First-principles data

Formula & Symmetry & Case & Theory & Remark & Electron work function [eV] \\
\hline
SrNi2Rh3 & P6/mmm & (0001) surface, ending in 3 Rh over SrNi2 & r2SCAN & - & 5.1 \\
NiRh2S4 & Fd-3m & (111) surface, ending in half a plane of Rh over Ni & r2SCAN & - & 5.0 \\
BaNiCuAs2 & I-4m2 & (103) surface, ending in Ni over As & r2SCAN & - & 3.7 \\
CuMn$_3$(PO$_4$)$_4$ & Pm & (001) surface, outermost layer O, subsurface P, O, 2 O and Mn & r2SCAN & The work function lies outside the usual range, so it may be wrong & 9.2 \\
Y$_5$Pt$_3$ & P6$_3$/mcm & (0001) surface, outermost layer a half layer of Y, subsurface Y$_3$Pt$_3$ & r2SCAN & - & 2.9 \\
Mg$_2$ZnIn & P4/mmm & (100) surface, outermost layer a half layer of ZnIn, subsurface 2 Mg & r2SCAN & - & 4.0 \\
Ba$_{10}$Al$_3$Ge$_7$ & P6$_3$/mcm & (10-11) surface, outermost layer Ba, subsurface AlGe and Ba & r2SCAN & - & 2.7 \\
AlTiN$_2$ & P4/mmm & (100) surface, outermost layer a half layer of AlN, subsurface TiN & r2SCAN & - & 4.5 \\
SrPtIn$_6$ & P4/mmm & (102) surface, outermost layer In, subsurface In and In & r2SCAN & - & 4.0 \\
V$_3$Cr$_3$Ga$_2$ & R32 & (10-11) surface, outermost layer a half layer of Cr, subsurface VCrGa & r2SCAN & - & 4.1 \\
YMg$_{11}$Pd & C2/m & (021) surface, outermost layer a half layer of Mg, subsurface Mg and Mg$_3$Pd & r2SCAN & - & 3.8 \\
Cu$_3$Si (tricopper silicide) & I4/mmm & (101) surface, outermost layer a half layer of Si, subsurface Cu & r2SCAN & - & 4.7 \\
YAuSn & P63mc & (0001) surface, ending in half a plane of Y over Au & r2SCAN & - & 2.4 \\
SrGaSn & P6$_3$/mmc & (0001) surface, outermost layer Sr, subsurface Sn & r2SCAN & - & 3.1 \\
Cr$_3$PtN & P-4m2 & (001) surface, outermost layer Cr, subsurface N & r2SCAN & - & 4.2 \\
YMgAu$_4$ & C2/m & (001) surface, outermost layer Au, subsurface Au and Y & r2SCAN & - & 4.5 \\